Calculated properties

1. SiO2 (amorphous, ordinary density, from bond switching), one CO molecule, passing through a ring of 8 Si and 8 O at one periodic cell's bottleneck, centred 2.01 Å from the nearest atom of the undisturbed structure, closest contact 2.48 Å between C of the gas and O of the glass: r²SCAN+rVV10 (remark: the glass is a bond-switching model) distance covered in the barrier-crossing hop 6.1 Å, maximum net displacement of a glass atom in the jump over the barrier 0.1 Å, barrier height of that single hop above the higher of its two minima, at coarser numerical settings 1.20 eV, diffusion barrier of that individual hop from its more stable site, with coarser settings 1.23 eV